{"formula": "monoclinic K2BaCeSe4", "sg": "P2/m", "xc": "r²SCAN+rVV10", "E(VB) − E(VB−1) [eV]": 0.12}
{"formula": "Sr2ZrVO6", "sg": "P21/c", "xc": "r²SCAN+U", "4d-projected electron count per Zr site in the occupied bands": 1.9, "normalized first moment of the occupied Zr 4d projected density of states about the VBM [eV]": -4.35, "3d-projected electron count per V site in the occupied bands": 2.9, "normalized first moment of the occupied V 3d projected density of states about the VBM [eV]": -3.67, "2p-projected electron count per O site in the occupied bands": 5.1, "normalized first moment of the occupied O 2p projected density of states about the VBM [eV]": -3.38}
{"formula": "HfPd4Pt3", "sg": "Immm", "xc": "r²SCAN", "bulk modulus B0 [GPa]": 210}
{"formula": "VPd9Cu2", "sg": "P4/mmm", "xc": "r²SCAN", "orbital-resolved DOS at EF for V 3d (eV⁻¹ per V atom)": 1.84, "orbital-resolved DOS at EF for Pd 4d (eV⁻¹ per Pd atom)": 1.02, "orbital-resolved DOS at EF for Cu 3d (eV⁻¹ per Cu atom)": 0.22}